Calculated properties

Compound & Symmetry & Case & Method & Remark & Result \\
\hline
the (21-34) twin boundary in WC-type TaN & - & - & r²SCAN & a lower structure may exist & shortest distance between two nitrogen atoms 2.67 Å; minimum N-Ta distance 2.01 Å; shortest distance between two tantalum atoms 2.57 Å \\
reaction CoCl* → Co* + Cl* on Si-terminated CoSi2(111) precovered with 16.1 Si per nm² & - & A = 1.12 nm² & harmonic transition-state theory on RPBE//rev-vdW-DF2 & - & log10 of the rate constant of the forward reaction in s⁻¹ at 200 °C 8.7; log10 of the rate constant of the forward reaction in s⁻¹ at 300 °C 9.4; log10 of the rate constant of the forward reaction in s⁻¹ at 400 °C 9.9; log10 of the reverse reaction rate per site in s⁻¹ at unit coverages and 300 °C 9.7 \\
amorphous InGaZnO$_4$ (a-InGaZnO$_4$) & - & O atom (bonded to 3 In; 3.17 Å from the defect) at an O vacancy holding one H (charge +1; as H on metal; the missing O was bonded to 2 In and 1 Ga; nearest metals Ga at 1.8 Å, In at 2.2 Å, In at 3.0 Å, Ga at 3.7 Å and Ga at 3.7 Å) & r²SCAN & not checked against measurements; a learned potential made the glass; without the cell's charged background, about 0.2 eV higher per unit of positive charge; with the core hole its sign may differ & O 1s binding energy shift without final-state effects, relative to the O average in the defect-free film -0.52 eV; O 1s binding energy shift in the initial-state approximation, relative to the same atom without the defect 0.01 eV \\
t-Hf$_{0.5}$Zr$_{0.5}$O$_2$ (112) slab in vacuum (P42/nmc, 8 cation layers) & - & indexed on a 3.6 × 3.6 × 5.2 Å cell, Hf and Zr in alternate planes, with 1 × (3 O replaced by 2 N) on each face per 37 Å² cell & LDA on r²SCAN+rVV10 geometries & not checked against measurements; it may have no barrier to the lower form; rough, as the bare film leaves this phase; only metastable & substitution energy relative to the bare film per 3 O replaced with 2 N, with NH$_3$ as reactant and H$_2$O as product (negative if favourable) 4.792 eV \\
SiICH$_3$ adsorbate on TaSi$_2$(10-12), Si-terminated & - & - & rev-vdW-DF2 & some starts fell apart, so it may be short-lived & Si–I bond length in the adsorbate 2.61 Å \\
fourth intermediate in the aqueous cleavage of the Hf-O bond of Hf(OH)2F-OHf(OH)3 (a cluster model of HfO2) by H2O2 (keeping its O-O bond) & - & 3 further explicit waters, etchant at 1 mol/L, a path on which the metal first binds the new group; at this point: with the bond whole and a new group other than water on the metal & B3LYP-D4/C-PCM & - & internuclear distance of the scissile Hf–O bond to the leaving group 2.548 Å \\
a 3-atom Ru cluster on TiN(111), with a full layer of NH in the places of the next N & - & unreacted with the surface & RPBE & the same calculation in r2SCAN+rVV10 missed its lab check; rests on an intact structure that is metastable against reacting with the surface; its magnetic state differs between methods; an idealized termination; the flat form isn't level & energy of the heaped or upright form less the flat-lying form -1.15 eV \\
[As(HO$_2$)$_3$(OH)$_3$]⁻ dissolved in water & - & octahedral, singlet, ligand bound by 3 O, protonated at O ×3; ligand, in any protonation state: peroxide & B3LYP-D4/C-PCM with no outer waters & - & distance from the arsenic center to the ligand's closest coordinating oxygen 1.905 Å; longest bond length from As to the ligand's O 1.930 Å; min. bond length (As-OH) 1.819 Å; longest As–OH bond length 1.828 Å \\
indium arsenide & - & Ti$_\text{i}$ defect & HSE06 & a lower state may be missing; a charge may not be stable; this method missed its lab check on levels & zero-phonon line for hole capture in charge state +2 0.23 eV \\
TiO$_2$ in the rutile structure with Ti partially replaced by In and P (1 and 1, respectively, in 8 formula units) & - & most stable of the configurations tested, unstressed, monoclinic Cm, axes as in ideal rutile with a ≤ b & r²SCAN+rVV10 & not checked against measurements; the cell is polar, so this may be a frozen ferroelectric's response; undoped rutile TiO2 comes out much too soft; includes local shifts around the defects & ionic polarization calculated from formal charges 22.3 μC/cm2 \\
gaseous SnHCl & - & name: chlorohydridotin & ωB97M-V//ωB97X-D3(BJ) & - & spin degeneracy of the electronic ground state 1 \\
Si(110) with one H on each top Si atom & - & etch step I(g) → I (on its neighbour Si), with the surface's Si-Si parted (the first reaction of I• near the Si-Si chain bond of (*Si)(*SiH)2SiI), cell area 1.25 nm² & transition-state theory on HSE06-D3(BJ)//r²SCAN+rVV10 with a ωB97M-V cluster correction & r2SCAN+rVV10 missed its lab check on barriers; a barrierless path may exist; another bond may react more easily; semilocal DFT tends to lower or remove radicals' barriers; without the halogen atom's spin-orbit coupling & log10(rate/s⁻¹) per free site, from the gas at 1 Torr and 25 °C 4.0; log10(rate/s⁻¹) per free site, from the gas at 1 Torr and 250 °C 4.2; log10(rate/s⁻¹) per free site, from the gas at 1 Torr and 600 °C 4.3 \\
*MoO$_2$F$_2$ → *MoOF$_2$ + *O over Mo(110) & - & - & optB88-vdW//rev-vdW-DF2 & this method puts whole depositions too far uphill & Δ$_r$E for separately adsorbed species -0.40 eV \\
gaseous CaF2 & - & name: calcium difluoride & B2GP-PLYP-D3(BJ)//ωB97X-D3(BJ) & not checked against measurements & IP_vert 11.96 eV; adiabatic IP 11.08 eV; EA_vert 0.57 eV; AEA 0.77 eV; vertical electron detachment energy of the anion 0.94 eV \\
bare (111)-oriented iridium surface & - & C atom (bonded to F, and to 3 Ir of the surface) of intact adsorbed CF, coverage 0.98 × 10¹⁴ cm⁻² & r²SCAN+rVV10 & - & d_C-F 1.32 Å; d$_{min}$(C_ads–Ir_surf) 2.00 Å; longest C–Ir bond length to the surface 2.01 Å; height z (z = 0 at the top heavy atom of the adsorbate-free surface) 1.3 Å \\
non-crystalline In-Zn oxide of metal composition In:Zn = 1:1 & - & O atom (bonded to 1 In and 3 Zn; 3.57 Å from the defect) at interstitial H (charge +1; as a hydroxyl; nearest metals Zn at 2.3 Å, Zn at 2.5 Å, In at 2.6 Å, Zn at 2.9 Å and In at 2.9 Å) & HSE06 on r²SCAN geometries & such values missed their lab check; a learned potential made the glass; the sign means little, as η is near 1 & ¹⁷O quadrupolar coupling constant C_Q -1.65 MHz \\
hydroxylated monoclinic ZrO$_2$(-111) slab carrying 4.5 bridging OH groups per square nanometer & - & band of the O-H stretch of OH bonded to two Zr (5 modes per cell) at the reacting site before the step O-H* + HfCl4 → O-HfCl3* + HCl, simulation cell of 1.3 nm² & PBEsol & - & d$_{avg}$ of the bonds involved in the stretching mode 0.975 Å \\
the gas-phase dissociation AcOMe⁻ (in loosely held pieces) → CH3C(O)OCH2 + H⁻ & - & parent molecule: methyl acetate & ωB97M-V//ωB97X-D3(BJ) & not checked against measurements; a structure keeps a stray imaginary mode; the ion is at best metastable & energy of dissociation at 0 K 3.04 eV \\
gas-phase ion-pair formation e⁻ + n-C4H10 → nPr⁺ (rearranged) + CH3⁻ + e⁻ & - & parent molecule: butane & ωB97M-V//ωB97X-D3(BJ) & not checked against measurements & 0 K thermochemical limit for the reaction 10.81 eV \\
amorphous indium gallium zinc oxide with an atomic ratio of In:Ga:Zn = 3:1:2 & - & Ga atom (neighbours O at 1.85, 1.89, 1.92, 2.06 and 2.30 Å; nearest metal Zn at 3.05 Å; 2.83 Å from the defect) at interstitial H (charge +1; as a hydroxyl; nearest metals Zn at 2.5 Å, In at 2.7 Å, Ga at 2.8 Å, Ga at 3.0 Å and In at 3.1 Å) & r²SCAN ΔSCF & not checked against measurements; a learned potential made the glass; the structure isn't a minimum in HSE06; without the cell's charged background, about 0.2 eV higher per unit of positive charge & XPS chemical shift ΔE$_b$ of the Ga 2p level relative to its mean in the defect-free film 0.56 eV \\
the reaction HCN* → CH* + N* on Si-terminated tetragonal WSi2(112) & - & - & harmonic transition-state theory on r²SCAN+rVV10//rev-vdW-DF2 & the same calculation in rev-vdW-DF2 missed its lab check on barriers; the surface itself rearranges & log10 of the rate constant of the forward reaction in s⁻¹ at 200 °C 3.2; log10 of the rate constant of the forward reaction in s⁻¹ at 300 °C 5.0; log10 of the rate constant of the forward reaction in s⁻¹ at 400 °C 6.2; log10 of the reverse reaction rate per site in s⁻¹ at unit coverages and 300 °C -4.5; log10 of the probability of reaction per surface impingement from the gas at 300 °C 0.0 \\
amorphous Al$_2$O$_3$ with a surface OH density of 7.2 nm⁻² & - & C atom (bonded to 2 H, C and Ru) of intact adsorbed RuCpEt(CO)2, coverage 0.90 × 10¹⁴ cm⁻² & PBEsol ΔSCF on r²SCAN+rVV10 geometries & not checked against measurements; one small patch, and a learned potential made the glass; the surface is metastable, as it has a lower form & core-level C 1s binding-energy shift (relative to C bonded to 2 H, C and Ru in gaseous RuCpEt(CO)2) -0.23 eV \\
gas-phase reaction HfF4(OMe2) → HfF4 + Me2O & - & - & a collision-limit estimate on CCSD(T)//PBE0-D3(BJ) & not checked against measurements & upper-limit estimate of log10(k$_∞$ / s⁻¹) at T = 200 °C 7.3; upper-limit estimate of log10(k$_∞$ / s⁻¹) at T = 300 °C 9.0; upper-limit estimate of log10(k$_∞$ / s⁻¹) at T = 400 °C 10.2 \\
carbon & Fd-3m & Sb$_\text{C}$ defect, minimum-energy configuration at every charge state & HSE06 & - & algebraically smallest eigenvalue of P$_{ij}$, the elastic dipole tensor, in the 0 charge state (positive if the crystal expands) 38.7 eV; intermediate principal elastic dipole component, charge 0 (sign convention: positive = expansive) 57.3 eV; largest principal value of the elastic dipole tensor in charge state 0 (positive for lattice expansion) 57.3 eV \\